DFT results

orthorhombic titanium tin oxide TiSnO4 (space group Pca2_1) ((2,2) superlattice) was studied in r2SCAN, where its mean bond length at the Sn site for 6-fold coordination equals 2.069 Å.
monoclinic PtSnSSe3 (space group Cm) was studied in r²SCAN+D3(BJ), where its mean bond length at the Sn site for 6-fold coordination equals 2.656 Å.